With PBEsol at r2SCAN's lattice, we obtain for an interstitial H atom paired with an O vacancy defect (Hᵢ–Vac_O) in HfSiO₄ in I4₁/amd, tetragonal (C1 geometry, q = -2) a smallest bond length r(H–Hf) at the defect centre (96-site cell, one-point Brillouin-zone sampling) of 1.879 Å.